Simulation summary

1. SrCo2Al9 (P6/mmm, no. 191): r²SCAN density 3.58 g/cm³, energy above competing phases -53 meV/atom, cohesive energy 4.03 eV/atom, states at Fermi level 0.13 per eV per atom [experiment: density 3.49 g/cm³ (single crystal, measured density)]
2. BiAl3O6(0001) slab (P-3, no. 147): r²SCAN+D4 surface energy 0.12 J/m²
3. lithium thioantimonate (P-43m, no. 215): r²SCAN+rVV10 volume 27.6 Å³ per atom
4. BiSbS3 (Pnma, no. 62): r²SCAN+rVV10 calculated band gap 1.34 eV
5. Cs3W2Mo4As6 (I4/mmm, no. 139): r²SCAN energy of formation -0.34 eV per atom
6. NC–Si–NH–Si(O)–H surface dimer under −1% strain: PBE strain and crowding energy 1.04 eV per dimer, ionisation energy 5.97 eV
7. BaCoN (Cmcm): r²SCAN+rVV10 energy of formation -0.55 eV per atom
8. 0.155% In-doped Cu with 80 nm grains and Σ5(310) GBs: PBE segregation energy in McLean's isotherm solute left in the grains 0.012 at%
9. ZrCoSn (P-62m): r²SCAN largest atomic moment 1.33 μB, magnetisation 0.00 T, size of the spin polarisation at Fermi level 0.0 %, lead of parallel spins over the best other order -90 meV per magnetic atom
10. CsBePSe4 (I-4, no. 82): r²SCAN+rVV10 energy of formation -0.75 eV per atom
11. Zr2Ga2SiTe (Cmcm, no. 63): r²SCAN+rVV10 density 6.88 g/cm³, cohesive energy 4.94 eV/atom, states at Fermi level 0.323 per eV per atom
12. germanium alloyed with 10% silicon and grown at 800 °C with 10^20.1 gallium atoms per cubic centimeter: VASP (PBEsol) log10 of the holes per cm³ 20.10, log10 of the solubility per cm³ 20.87, supersaturation -0.538 eV
13. BAs, doped with 10^19.7 cm⁻³ Be, grown at 880 °C with anion share 0.2: our DFT code (r²SCAN) log10 of the holes per cm³ 19.70, acceptor level 0.0464 eV, supersaturation 0.106 eV
14. Nb3Si (Pm-3m, no. 221): r²SCAN density 7.61 g/cm³, energy above competing phases 210 meV/atom, cohesive energy 6.27 eV/atom, states at Fermi level 1.02 per eV per atom [experiment: Nb3Si (Ti3P type, P42/n): density 7.53 g/cm³]
15. TiRe(110) slab (Pm-3m, no. 221): PBE surface energy 2.70 J/m²
16. MgAu8 (C2/m, no. 12): r²SCAN density 16.88 g/cm³, states at Fermi level 0.29 per eV per atom
17. CaInN (P4/nmm, no. 129), neutral vacant nitrogen site (Va_N), N-rich growth conditions: r²SCAN+rVV10 defect formation energy 0.64 eV
18. BaHg(110) slab (Pm-3m, no. 221): PBE surface energy 0.39 J/m²
19. Na7AuSc6O14 (P-1, no. 2): r²SCAN volume 11.9 Å³ per atom
20. BaCu5Se4 (I-4, no. 82): r²SCAN net moment 0.00 μB per atom
21. SiNF (Pca2_1, no. 29): r²SCAN energy of formation -2.18 eV per atom
22. CaOsIrSi2 (I-4m2): r²SCAN energy of formation -0.82 eV per atom
23. Sm2PtGe3 (Pmm2): r²SCAN volume 21.6 Å³ per atom
24. NbAsSeS (R-3m): r²SCAN density 4.95 g/cm³, energy above competing phases 16 meV/atom, cohesive energy 4.52 eV/atom, states at Fermi level 0.40 per eV per atom